TiSi₄C₅ [Cm], neutral silicon vacancy defect (Vac_Si) (site 4 of 4), 30-atom supercell, referenced to the pure elements / MACE-MPA-0 (machine-learned potential) / formation energy: 5.89 eV
HfZr5In6 [Immm], (001) surface, 19.8 Å film / HISS / work function: 3.98 eV
ZrTi₃Ge₂ [I4mm], neutral interstitial nitrogen atom (Nᵢ), 30-atom supercell, referenced to the pure elements / r2SCAN+SOC (remark: doubtful: it includes the strain energy of another functional's geometry) / formation energy: -0.87 eV
LiLaAg2P2 [P-3m1], (10-10) surface, 11.1 Å film / DFT-r2SCAN / ionization potential: 4.62 eV
Mg₈Au₃Sn₂ [Cmmm] / DFT-r2SCAN / volume: 22.3 Å³ per atom
cation-ordered rock salt trilithium niobate, nitrogen dopant on an oxygen site (N_O) (next to 3 Li and 3 Nb), 1 of 16 replaced / mTASK / net spin moment of the cell: 1 μB / largest spin moment on one atom: 0.581 μB
(101̄0) KCoCl₃ surface [P6₃/mmc], 11.8 Å thick film / DFT-r2SCAN / net magnetic moment: 0.60 μB per atom
Gd₂Ge₂O₇ (gadolinium digermanate) [P1], silicon dopant on a germanium site (Si_Ge) (site 4 of 4), 1 of 8 replaced / DFT-PBEsol / substitution energy: -3.46 eV